With optPBE-vdW, we obtain for RuRh$_{4}$Al$_{5}$(101) (space group P4/mmm) (11.7 Å thick film) a work function of 4.17 eV.
Calculations on CN(010) (space group Pnnm) (7.9 Å thick film) with DFT (PBEsol) (remark: doubtful) yield a work function of 4.24 eV.
Calculations on the (001) surface of LaRhSi2 (space group Cmcm) (4.2 Å film) with HSE06 hybrid DFT yield a work function of 3.88 eV.
Calculations on ScPdCuSn(110) (space group F$\bar{4}$3m) (4.5 Å thick film) with HSE06 hybrid DFT yield a work function of 3.85 eV.
With HSEsol, we obtain for a (100) film of MnCo$_{4}$Ni$_{4}$ (ca. 11 Å thick, in the ordered crystal's own setting, outermost Ni sites occupied by Fe) a work function of 3.89 eV.
Calculations on a (11-20) film of Sc$_{2}$AsSe (slab thickness ca. 10 Å, Miller indices {110} in the underlying cubic lattice, Lu substitution at the outermost Sc positions) with r2SCAN meta-GGA yield a work function of 3.05 eV.
Calculations on Ca$_{4}$Mg(110) (space group I4/m) (20.3 Å thick film) with rev-vdW-DF2 yield a work function of 3.03 eV.
Calculations on NbNi$_{2}$Al$_{3}$(110) (space group P4/mmm) (4.0 Å thick film) with TM yield a work function of 4.45 eV.
Calculations on CrCo$_{3}$(100) (space group I4/mmm) (3.5 Å thick film) with HSE06 hybrid DFT yield a work function of 4.11 eV.
With r2SCAN meta-GGA, we obtain for the (11-20) surface of RuPt2Au (space group R-3m) (5.5 Å film) a work function of 5.11 eV.
With r2SCAN meta-GGA, we obtain for K$_{2}$VBr$_{6}$(111) (space group Fm$\bar{3}$m) (11.7 Å thick film) (remark: doubtful: the run may have ended in a false, metastable or unconverged electronic or spin state) a work function of 6.00 eV.
Calculations on MnCoPtGa(110) (space group F$\bar{4}$3m) (6.3 Å thick film) with r2SCAN meta-GGA yield a work function of 4.71 eV.
With DFT (PBEsol), we obtain for CsCO$_{3}$(11$\bar{2}$0) (space group R$\bar{3}$c) (8.9 Å thick film) a work function of 6.21 eV.
Calculations on PtPd$_{5}$Cu$_{6}$(010) (space group Cmmm) (12.6 Å thick film) with r2SCAN meta-GGA yield a work function of 5.04 eV.
With r2SCAN meta-GGA, we obtain for cobalt distannide(100) (space group I4/mcm) (9.4 Å thick film) a work function of 4.38 eV.
With DFT (PBEsol), we obtain for Ti$_{2}$PtNiAl$_{2}$(11$\bar{2}$0) (space group P$\bar{6}$m2) (8.7 Å thick film) a work function of 4.80 eV.
With r2SCAN meta-GGA, we obtain for MnFe$_{2}$Ni(11$\bar{2}$0) (space group P3m1) (7.3 Å thick film) a work function of 3.95 eV.
With DFT (PBEsol), we obtain for the (10-10) surface of Y3Pt2AuZn3 (space group P-62m) (6.3 Å film) a work function of 3.33 eV.
Calculations on a Si-for-Sb substitution (SiSb) in a sheet of SbSe$_{2}$ (1 in every 12 substituted) with DFT-LDA yield a work function of 5.55 eV.
With HISS, we obtain for NiCuAl$_{3}$(11$\bar{2}$0) (space group R3m) (4.2 Å thick film) a work function of 4.43 eV.
Calculations on neutral antisite Se on the In sublattice (SeIn) in a sheet of InSe$_{2}$ (24 atoms/cell) with DFT-LDA (remark: doubtful) yield a work function of 5.67 eV.
Calculations on the (100) surface of ZrNb2VN4 (space group Imm2) (4.5 Å film) with r2SCAN+SOC yield a work function of 3.82 eV.
With BEEF-vdW, we obtain for Sc$_{3}$AgIn$_{2}$(10$\bar{1}$0) (space group P$\bar{3}$m1) (4.3 Å thick film) a work function of 3.71 eV.
Calculations on Ta$_{2}$Mo$_{2}$CN(10$\bar{1}$0) (space group P$\bar{3}$m1) (13.4 Å thick film) with MVS yield a work function of 3.81 eV.